DFT results

Q: What does r²SCAN+rVV10 give for a Pca2_1 Hf<sub>0.5</sub>Zr<sub>0.5</sub>O<sub>2</sub> (001) slab in vacuum (2 cation layers) (polar c axis, layer-by-layer Hf/Zr ordering, 2 adsorbed H<sub>2</sub>O per face per 26 Å² surface unit cell) (remark: not checked against measurements; includes the effect of the field from its faces' net charge; it may have no barrier to the lower form; only metastable)?
A: The half the slab's total excess 2D stress along the 5.04 Å lattice vector (tensile positive) is -1.56 N/m, the excess stress per surface transverse to the 5.04 Å cell edge (positive values tensile) is 0.87 N/m and the magnitude of the excess shear stress per face along the 5.04 Å cell edge is 0.19 N/m.

Q: What does r²SCAN+rVV10 give for a freestanding HfO<sub>2</sub> membrane with (001) faces and 6 cation layers, derived from the tetragonal P42/nmc polymorph (1 oxygen per 25 Å² of each face exchanged for 2 chlorine apiece, indices for lattice parameters 3.6, 3.6 and 5.2 Å) (remark: not checked against measurements; the film left that phase as it relaxed, and what it became depends on the search)?
A: The half the slab's total excess 2D stress along the 5.04 Å lattice vector (tensile positive) is -6.73 N/m, the excess stress per surface transverse to the 5.04 Å cell edge (positive values tensile) is -10.64 N/m and the magnitude of the excess shear stress per face along the 5.04 Å cell edge is 0.26 N/m.